Mg8ZnGa2 in C2/m, no. 12 by r2SCAN meta-GGA -> elastic tensor component C46 -0.3 GPa
LiTl2PSe4 in I-4, no. 82 by r²SCAN+rVV10 -> electron effective mass in the ab plane 1.2 m_0, conduction-band effective mass along c 0.57 m_0
CsLa2CuSe3S in Cmcm, no. 63 by r²SCAN+rVV10 -> La NQCC (absolute value) 8.61 MHz, highest-frequency La NQR line 1.70 MHz, Cu-site V_zz -2.47 ×10²¹ V/m², η of the EFG at Cu 0.50, Cu NQCC (absolute value) 13.1 MHz, highest-frequency Cu NQR line 6.85 MHz
TiCu4Al in Cmmm, no. 65 by r2SCAN meta-GGA -> elastic tensor component C11 313 GPa, elastic tensor component C12 116 GPa, elastic tensor component C13 33.4 GPa, elastic tensor component C22 213 GPa, elastic tensor component C23 132 GPa, elastic tensor component C33 301 GPa
K2La2O(BO3)2 in P21/c, no. 14 by r²SCAN with spin–orbit coupling -> hole-band spin splitting 0.00 meV, linear-in-k valence-band spin-splitting parameter 0.00 eV Å, spin splitting of the conduction band 0.00 meV, conduction-band spin-splitting constant α 0.00 eV Å
Ti5Cu in P-62m, no. 189 by r2SCAN meta-GGA -> colour parameter L* 82, a* value 0.00, colour coordinate b* 5, CIELAB chroma 5
Ca3Zn9Si2 in Immm by r2SCAN meta-GGA -> width of the photon-energy range with hyperbolic dispersion 0.00 eV, average interband dielectric loss factor ε″ over the 800–2500 nm band 46
Ba2CoMoO6 in Fm-3m by r²SCAN+U -> average Bader volume per Ba atom 21.0 Å3, average Bader volume per Co atom 9.1 Å3, average Bader volume per Mo atom 8.3 Å3, average Bader volume per O atom 12.3 Å3
PrNdCu2O2S2 in P4mm, no. 99 by r2SCAN meta-GGA -> electron effective mass m_n* (density of states) 0.40 m_0, 300 K effective density of conduction-band states N_C 6.3e+18 per cm³, energy separation between the two lowest conduction bands 0.21 eV, effective mass of holes 1.3 m_0, hole density-of-states effective mass 2.8 m_0, hole effective density of states (Nv) at 300 K 1.2e+20 per cm³
BaSrMg2 in Cm, no. 8 by r2SCAN meta-GGA -> σ_abs/V for a small spherical nanoparticle in water at λ = 400–700 nm 33 μm²/μm³, σ_abs/V for a small spherical nanoparticle in water at λ = 700–1350 nm 6.6 μm²/μm³
C16H13NO3S in P-1, no. 2 by r²SCAN+rVV10 shifted to the HSE06 gap -> index of refraction at 30° to the a-axis for a wavelength of 589 nm 1.61, refractive index at 24° from [001] at a wavelength of 589 nm 1.91, index of refraction at 589 nm along a principal axis tilted 20° from b 2.10
CsBe2PH2 in Cmcm, no. 63 by r2SCAN meta-GGA -> volume per atom 18 Å³/atom